Calculated properties

According to r²SCAN+rVV10, the etch step (*N)2(*NH)Sn(NH2) + HF(g) + H2O(g) → (*N)2(*NH)SnF + H2O(g) + NH3(g) (HF replacing NH2, with H2O as the proton's relay; Sn in place of the reacting Si atom) on β-Si3N4(0001) surface with 6.0 NH2 groups and 6.0 NH groups per nm² (1.50 nm² cell) has a length of the newly formed Sn–F bond in the product of 1.94 angstrom.